Calculated properties

monoclinic BaPd8P2 in #12 was studied in DFT-r2SCAN, where its mean Bader charge on barium atoms equals 1.29 e, its mean Bader charge on palladium atoms equals -0.15 e and its mean Bader charge on phosphorus atoms equals -0.03 e.
Within r²SCAN+rVV10, C24H48N2O2 in P-1 is found to have a mean Bader charge on carbon atoms of 0.07 e, a mean Bader charge on hydrogen atoms of 0.04 e, a mean Bader charge on oxygen atoms of -0.69 e and a mean Bader charge on nitrogen atoms of -1.11 e.
Within DFT-r2SCAN, rhombohedral Y4MgAgAl2 in #166 is found to have a mean Bader charge on yttrium atoms of 1.39 e, a mean Bader charge on magnesium atoms of 0.68 e, a mean Bader charge on silver atoms of -1.57 e and a mean Bader charge on aluminum atoms of -2.33 e.
Within DFT-r2SCAN, monoclinic Ti16C5N3 in #8 is found to have a mean Bader charge on titanium atoms of 1.08 e, a mean Bader charge on carbon atoms of -2.29 e and a mean Bader charge on nitrogen atoms of -1.95 e.